Task: estimate the DFT (r2SCAN) result for Mn2FePdCo2 in P4mm.
Answer: near-Fermi-level density of states (DOS, window half-width ≈ 0.4 eV) 0.418 states/eV per atom, spin polarization P close to the Fermi level 4.36 % and maximum local spin moment 3.757 μ_B

Q: What does DFT (PBEsol) give for corundum-type Ti2O3?
A: The near-Fermi-level density of states (DOS, window half-width ≈ 0.4 eV) is 0.588 states/eV per atom.

Task: estimate the DFT (r2SCAN) result for Nb5Si2P in Fmmm.
Answer: near-Fermi-level density of states (DOS, window half-width ≈ 0.4 eV) 0.487 states/eV per atom

Task: estimate the hybrid DFT (HSE06) result for TiO in Pm.
Answer: near-Fermi-level density of states (DOS, window half-width ≈ 0.4 eV) 0.106 states/eV per atom

Q: What does DFT (r2SCAN) give for a neutral nitrogen interstitial in AlHf2N MAX phase in P6_3/mmc (32-atom simulation cell)?
A: The near-Fermi-level density of states (DOS, window half-width ≈ 0.4 eV) is 0.339 states/eV per atom.

Task: estimate the r2SCAN+rVV10 result for nickel replacing copper in Sn4CuCo in P4/mmm (1 of 4 replaced).
Answer: near-Fermi-level density of states (DOS, window half-width ≈ 0.4 eV) 0.397 states/eV per atom

Q: What does hybrid DFT (HSE06) give for rhenium replacing silicon (site 2 of 2) in hexagonal Pd2Si (16.7% Re-doped)?
A: The near-Fermi-level density of states (DOS, window half-width ≈ 0.4 eV) is 0.268 states/eV per atom.

Q: What does PBEsol+D3(BJ) give for beryllium at a substitutional site in fcc Cu (6.25% Be-doped)?
A: The near-Fermi-level density of states (DOS, window half-width ≈ 0.4 eV) is 0.285 states/eV per atom.

Task: estimate the hybrid DFT (HSE06) result for Sc5Ge2Te2 in Cmce.
Answer: near-Fermi-level density of states (DOS, window half-width ≈ 0.4 eV) 0.634 states/eV per atom

Q: What does DFT (PBEsol) give for Ba2Sb3AsP2 in P1?
A: The near-Fermi-level density of states (DOS, window half-width ≈ 0.4 eV) is 0.132 states/eV per atom and the BaAs2P–BaSb2P mixing energy (C2/m endmembers as reference) is 9.112 meV atom⁻¹.

Q: What does DFT (r2SCAN) give for a neutral vacancy on the vanadium sublattice in VTl2F6 in Fm-3m (36-atom simulation cell)?
A: The near-Fermi-level density of states (DOS, window half-width ≈ 0.4 eV) is 0.351 states/eV per atom, the spin polarization P close to the Fermi level is -16.55 %, the total magnetic moment per cell is 0.960 μ_B and the maximum local spin moment is 0.054 μ_B.

Task: estimate the hybrid DFT (HSE06) result for molybdenum replacing chromium (9-fold site) in Cr5B2P in Fmmm (1 of 20 replaced).
Answer: near-Fermi-level density of states (DOS, window half-width ≈ 0.4 eV) 0.579 states/eV per atom

Task: estimate the DFT (PBEsol) result for Mo substituting for Ge in Fe2CoGe in F-43m (12.5% Mo).
Answer: near-Fermi-level density of states (DOS, window half-width ≈ 0.4 eV) 0.655 states/eV per atom, spin polarization P close to the Fermi level -6.39 %, total magnetic moment per cell 41 μ_B and maximum local spin moment 2.739 μ_B

Q: What does MS0 give for antimony replacing palladium in CsCl-type InPd (1 of 16 replaced)?
A: The near-Fermi-level density of states (DOS, window half-width ≈ 0.4 eV) is 0.326 states/eV per atom.

Q: What does DFT (PBEsol) give for niobium replacing tungsten in W4HfO12 in I4/mmm (1 of 16 replaced)?
A: The near-Fermi-level density of states (DOS, window half-width ≈ 0.4 eV) is 0.272 states/eV per atom.

Task: estimate the r2SCAN+SOC result for platinum replacing palladium (site 1 of 3) in Ni5Pd3Ge4 in Pm (1 of 6 replaced).
Answer: near-Fermi-level density of states (DOS, window half-width ≈ 0.4 eV) 0.478 states/eV per atom

Q: What does GFN1-xTB (tight binding) give for lithium replacing platinum in 1T-PtSe2 (1 of 9 replaced) (remark: doubtful: it relaxed to a cell whose proportions differ from the given one's by over 8%)?
A: The near-Fermi-level density of states (DOS, window half-width ≈ 0.4 eV) is 0.423 states/eV per atom.

Q: What does hybrid DFT (HSE06) give for a neutral vacancy on the tin sublattice in SnNiPtSc in F-43m (32-atom simulation cell)?
A: The near-Fermi-level density of states (DOS, window half-width ≈ 0.4 eV) is 0.388 states/eV per atom.

Q: What does DFT (LDA) give for MoTa2Si2 in P4/mbm?
A: The near-Fermi-level density of states (DOS, window half-width ≈ 0.4 eV) is 0.596 states/eV per atom.

Q: What does DFT (r2SCAN) give for niobium replacing bismuth in Bi2O2Te in I4/mmm (1 of 10 replaced)?
A: The near-Fermi-level density of states (DOS, window half-width ≈ 0.4 eV) is 0.242 states/eV per atom.

Task: estimate the BEEF-vdW result for indium replacing aluminum (site 1 of 2) in Al3TiHf12 in P4/mmm (1 of 6 replaced).
Answer: near-Fermi-level density of states (DOS, window half-width ≈ 0.4 eV) 1.037 states/eV per atom

Task: estimate the SG4 result for Cu3Sb in Pm-3m.
Answer: near-Fermi-level density of states (DOS, window half-width ≈ 0.4 eV) 0.290 states/eV per atom

Task: estimate the DFT (r2SCAN) result for gold replacing nickel (16-fold site) in Ni5Nb in F-43m (20% Au-doped).
Answer: near-Fermi-level density of states (DOS, window half-width ≈ 0.4 eV) 0.719 states/eV per atom

Task: estimate the DFT (PBEsol) result for 4H hexagonal Ag.
Answer: near-Fermi-level density of states (DOS, window half-width ≈ 0.4 eV) 0.282 states/eV per atom

Q: What does vdW-DF3-opt1 give for WHfN in P3m1?
A: The near-Fermi-level density of states (DOS, window half-width ≈ 0.4 eV) is 0.370 states/eV per atom.

Task: estimate the HSEsol result for ordered Ru2Ta1.5Nb0.5C3 in P1.
Answer: near-Fermi-level density of states (DOS, window half-width ≈ 0.4 eV) 0.279 states/eV per atom

Task: estimate the DFT (LDA) result for GaNi4La2Si3 in P-4m2.
Answer: near-Fermi-level density of states (DOS, window half-width ≈ 0.4 eV) 0.707 states/eV per atom

Q: What does mBEEF give for arsenic replacing phosphorus in Al3InN3P in P3m1 (1 of 4 replaced)?
A: The near-Fermi-level density of states (DOS, window half-width ≈ 0.4 eV) is 0.067 states/eV per atom.

Task: estimate the optB88-vdW result for Ru2VSi in P4/mmm (remark: doubtful).
Answer: near-Fermi-level density of states (DOS, window half-width ≈ 0.4 eV) 0.937 states/eV per atom and spin polarization P close to the Fermi level 49.91 %

Q: What does DFT (PBEsol) give for Ta5S8 in C2/m?
A: The near-Fermi-level density of states (DOS, window half-width ≈ 0.4 eV) is 0.549 states/eV per atom.

Q: What does DFT (r2SCAN) give for indium replacing iridium (site 1 of 3) in NiIr4La2Ge3 in P-4m2 (1 of 12 replaced)?
A: The near-Fermi-level density of states (DOS, window half-width ≈ 0.4 eV) is 0.673 states/eV per atom.

Q: What does optPBE-vdW give for CrV7 in I4/mmm?
A: The near-Fermi-level density of states (DOS, window half-width ≈ 0.4 eV) is 1.550 states/eV per atom.